DFT results

formula	symmetry	system	theory	elastic strain energy [meV/atom]	direction-averaged in-plane stress σip (positive for tension) [GPa]
Al2AsP	P-4m2, no. 115	biaxially strained by +3% in the (001) plane	LDA	13.88	3.400